Computed values

At the PBEsol level, La2PdCuGe2 (P-6m2) (+1.6% uniaxial strain along [1-100]) (remark: without LO-TO splitting) shows a maximum zone-center phonon frequency (no LO-TO splitting) of 228 1/cm.

At the PBEsol level, Cd2ZnS3 (Imm2) (remark: without LO-TO splitting) shows a maximum zone-center phonon frequency (no LO-TO splitting) of 316 1/cm.

According to PBEsol, Pb3S2Se (C2/c) ((001)-plane biaxial strain: -2.4%) (remark: without LO-TO splitting) has a maximum zone-center phonon frequency (no LO-TO splitting) of 215 1/cm.

According to Stillinger-Weber (force field), Cd3Zn2S4Se (R3m) (uniaxially strained by -1% along [11-20]) (remark: without LO-TO splitting) has a maximum zone-center phonon frequency (no LO-TO splitting) of 445 1/cm.

According to r2SCAN, RbCoSe2 (I-4m2) (remark: without LO-TO splitting) has a maximum zone-center phonon frequency (no LO-TO splitting) of 301 1/cm.

According to PBEsol, Cu2CdPbS2Se2 (C2) (+2.4% shear deformation between [010] and [100]) (remark: without LO-TO splitting) has a maximum zone-center phonon frequency (no LO-TO splitting) of 287 1/cm.

According to r2SCAN, Pb5SnS5Se (P3m1) (remark: without LO-TO splitting) has a maximum zone-center phonon frequency (no LO-TO splitting) of 235 1/cm.

At the HSE06 level, AgZnVO4 (I-4) ((100)-plane biaxial strain: +1.6%) (remark: without LO-TO splitting) shows a maximum zone-center phonon frequency (no LO-TO splitting) of 887 1/cm.

According to PBEsol, Ga4PN2Sb (P-4m2) (remark: without LO-TO splitting) has a maximum zone-center phonon frequency (no LO-TO splitting) of 508 1/cm.

At the PET-OMat-S+D3(BJ) (machine-learned potential) level, In2Al2N3P (Cm) (uniaxially strained by +1.5% along [001]) (remark: without LO-TO splitting) shows a maximum zone-center phonon frequency (no LO-TO splitting) of 674 1/cm.

According to PBEsol, Sc2HfTaO (P4/mmm) (remark: without LO-TO splitting) has a maximum zone-center phonon frequency (no LO-TO splitting) of 478 1/cm.

According to HSE06, Rb2Ag2HfS4 (C222) (remark: without LO-TO splitting) has a maximum zone-center phonon frequency (no LO-TO splitting) of 372 1/cm.